| crystal | space group | functional | volume [Å³/atom] |
|---|---|---|---|
| Al₂SnSi₃O₁₁ | P1 | r2SCAN+D3(BJ) | 13.2 |
| ordered GeS₀.₆Se₀.₄ | R3̄m | PBEsol0 | 20.0 |
| Hf₂Mo₂C₃N | Pmmm | DFT-PBEsol | 11.1 |
| K₃Ag₃P₂ | R3̄m | PET-MAD-S 1.6 (machine-learned potential) | 26.5 |